DFT results

At the PBEsol ΔSCF on r2SCAN+rVV10 geometries level, a C atom (bonded to 3 H and N; one of 2 alike) of intact adsorbed SiMe3(NMe2) on clean (10-10) surface of GaN (areal coverage of 1.01 per square nanometer) (remark: its lab check passed, but had no case like this; at best metastable, as a reacted form is lower) shows a C 1s binding energy (referenced to the vacuum level of the adsorbate-free surface, calibrated to one measured line) of 290.87 eV.
At the r2SCAN ΔSCF on r2SCAN+rVV10 geometries level, a Cl atom (bonded to Si, and to Ti of the surface; Cl-Si 2.35 Å, Cl-surface Ti 2.52 Å; one of 2 alike) of intact adsorbed SiMeCl3 on bare TiN(100) (coverage 0.86 per nm²) (remark: not checked against measurements; at best metastable, as a reacted form is lower) shows a core-level Cl 2p3/2 binding-energy shift (relative to Cl bonded to Si in gaseous SiMeCl3, after adding the adsorbate-free surface's work function) of -3.99 eV, an initial-state part of the Cl 2p3/2 shift (relative to Cl bonded to Si in gaseous SiMeCl3, after adding the adsorbate-free surface's work function) of -1.58 eV and a final-state (screening) part of the Cl 2p3/2 shift (relative to Cl bonded to Si in gaseous SiMeCl3, after adding the adsorbate-free surface's work function) of -2.41 eV.
At the RPBE on r2SCAN geometries level, dissolved Na in AuAl2 (Fm-3m) (rich limits set by the pure elements or spontaneous vacancies, ignoring other compounds) (remark: the same calculation in r2SCAN missed its lab check) shows an equilibrium activation energy for diffusion by the Al vacancy mechanism, relative to its most stable site (Au-rich limit) of 1.48 eV and an equilibrium activation energy Q for diffusion via Al vacancies in the Al-rich limit, measured from its lowest-energy site of 2.11 eV.
According to DD-PBE0 on HSE06 geometries, Au substituting for Si in 4H-SiC (No. 186) (4H polytype, charge -1, spin 1, on the hexagonal site of Si, about Cs symmetry, nucleus: Si with 4 C at 1.83 to 1.89 Å, 3.16 Å from the atom with the most spin, mean of 2 alike) (remark: the ground state is unsure) has a N↑ − N↓ in the atom's Voronoi cell of 0.004 electrons.
According to TASK, B on Si's site with added H near the interface of pseudomorphic Si0.75Ge0.25 on Si(001) (located in Si0.75Ge0.25, interface 1 at a distance of 3.4 Å) (remark: one site in one model; one charge is only metastable; the passivant doesn't stay bonded at the defect; its rebonding leaves an atom further out short of a bond; the same calculation in HSE06 missed its lab check) has an ε(0/-1) − E_VBM, Si0.75Ge0.25 of 1.57 eV.
According to r2SCAN, an O atom (bonded to 4 Zn; 3.59 Å from the defect) at interstitial H (charge +1; as a hydroxyl; nearest metals Zn at 2.5 Å, Ga at 2.5 Å, Zn at 2.6 Å, Zn at 2.9 Å and Zn at 3.1 Å) in amorphous ternary oxide containing gallium and zinc in a mole ratio of 1 to 2 (remark: not checked against measurements; a learned potential made the glass; without the cell's charged background, about 0.2 eV higher per unit of positive charge; with the core hole its sign may differ) has an O 1s binding energy shift in the initial-state approximation, relative to the O mean in the pristine film of -0.39 eV and an initial-state O 1s core-level shift (CLS) from the same atom's binding energy in the pristine structure of 0.20 eV.
At the PW6B95-D3(BJ)//ωB97X-D3(BJ) level, the gas-phase protolysis Ti(NH2)2CpCl + NH3 → Ti(NH2)3Cp + HCl (remark: the same calculation in ωB97M-V missed its lab check on transition metals' reaction enthalpies) shows a reaction enthalpy ΔHr (298 K) of 102.8 kJ mol⁻¹.
At the r2SCAN level, an O atom (bonded to 1 Ga and 1 Zn; to 1 In, 1 Ga and 1 Zn without the defect; 1.43 Å from the defect) at interstitial H (charge -1; as a hydroxyl; nearest metals Zn at 2.4 Å, Ga at 2.5 Å, In at 2.6 Å, Zn at 2.7 Å and Zn at 2.7 Å) in amorphous In-Ga-Zn oxide (In:Ga:Zn = 1:4:1) (remark: not checked against measurements; a learned potential made the glass; it may ionize in a larger cell; metals trap two of the electrons, and in HSE06 such forms are almost never as stable as charge +1; without the cell's charged background, about 0.2 eV higher per unit of positive charge; with the core hole its sign may differ) shows an O 1s binding energy shift in the initial-state approximation, relative to the O mean in the pristine film of -0.93 eV and an initial-state O 1s core-level shift (CLS) from the same atom's binding energy in the pristine structure of -0.53 eV.
According to ωB97M-V/SMD//B3LYP-D4, the aqueous cleavage of the Si-H bond of Si-H on the dimer of a nine-atom cage cut from Si(100) and capped with H (a cluster model of silicon) by water (helped by NH3) (associative attack at 1 molar etchant, with 3 more water molecules included explicitly) (remark: this method missed its lab check) has a ΔGRC relative to isolated reactants (T = 25 °C) of 29.5 kJ mol⁻¹, a ΔG at 25 °C from the separated reactants to the first transition state (Si–O bond formation with hydrogen transfer) of 78.0 kJ mol⁻¹, a Gibbs free energy of the intermediate (adduct) relative to the separated reactants at 25 °C of 65.2 kJ mol⁻¹, a free energy of the second transition state (Si–H bond breaking with 2 hydrogen transfers) with respect to the isolated reactants at 25 °C of 108.4 kJ mol⁻¹ and a Gibbs free energy of the product complex relative to the separated reactants at 25 °C of -21.4 kJ mol⁻¹.
According to r2SCAN, an O atom (bonded to 3 Ga; 3.01 Å from the defect) at interstitial H (charge +1; as a hydroxyl; nearest metals Ga at 2.2 Å, Ga at 2.5 Å, In at 2.6 Å, Ga at 2.8 Å and Ga at 3.0 Å) in amorphous ternary oxide containing indium and gallium in a mole ratio of 1 to 5 (remark: not checked against measurements; a learned potential made the glass; without the cell's charged background, about 0.2 eV higher per unit of positive charge; with the core hole its sign may differ) has an O 1s binding energy shift in the initial-state approximation, relative to the O mean in the pristine film of 0.25 eV and an initial-state O 1s core-level shift (CLS) from the same atom's binding energy in the pristine structure of 0.22 eV.
At the r2SCAN+rVV10 level, a single Ag adatom on Rh(111) (unreacted with the surface) (remark: this method missed its lab check; the slab's magnetism may be an artefact) shows an adatom binding energy Eb, free-atom reference (positive = bound) of 2.87 eV.
According to r2SCAN-D4/SMD//B3LYP-D4, the aqueous reaction of water with the SiO2 model cluster SiF3-OSiH3 that breaks the Si–O bond (associative pathway in pure water, 6 extra explicit H2O) (remark: this method missed its lab check; rough, as its top isn't a saddle) has a free energy of activation ΔG_act (25 °C, max. rise from reactants or any prior minimum, even off-path) of 28.5 kJ mol⁻¹ and a per-bond log10 TST rate (rate in s⁻¹) in water alone at T = 25 °C of 7.8.
At the ωB97M-V/SMD//B3LYP-D4 level, transition state 2 of the Si(NH2)2F-NHSiH3 + HF2⁻ reaction in water (Si-N cleavage, silicon nitride cluster model) (6 further explicit waters, etchant at 1 mol/L, associative path; at this point: Si-O forms) shows a Si-N Wiberg bond order (bond to the leaving group) of 0.69, an IAO-derived charge of the silicon center of 1.84 e, a q_IAO(leaving N) of -1.21 e and a WBI of the forming Si–O bond of 0.19.
At the RPBE//rev-vdW-DF2 level, the reaction Al(CH3)* → Al* + CH3* on Al/Rh-terminated RhAl(110) precovered with 15.8 Al per nm² (surface cell area 1.01 nm²) (remark: the surface itself rearranges) shows an activation energy (Ea) relative to the adsorbed reactant state of 0.91 eV and an activation barrier for the back reaction starting from separately adsorbed products of 0.64 eV.
According to DD-PBE0 on HSE06 geometries, Pb substituting for Zr in m-ZrO2 (charge -1, spin 1/2, about C1 symmetry, nucleus: Zr with 7 O at 2.00 to 2.28 Å, 3.95 Å from the atom with the most spin) (remark: this charge is never the stable one) has a ⁹¹Zr quadrupole coupling constant CQ of -27.8 MHz and a N↑ − N↓ in the atom's Voronoi cell of 0.010 electrons.
According to r2SCAN-D4/SMD//B3LYP-D4, the aqueous Si(OH)2F-OSi(OH)3 + H3PO4 reaction (Si–O cleavage, SiO2 cluster model) (etchant at 1 mol/L, no additional explicit waters, associative path) (remark: this method missed its lab check) has a Gibbs free energy of activation ΔG‡ at 25 °C for the greatest climb from the reactants or any previously reached minimum of 59.3 kJ mol⁻¹ and a per-bond log10 TST rate (rate in s⁻¹) for 1 M etchant at T = 25 °C of 2.4.